First-principles data

According to r2SCAN, a sheet of GeSn2S3Se3 [Cm] (1 layer) (remark: doubtful) has an ionization energy of 6.2 eV.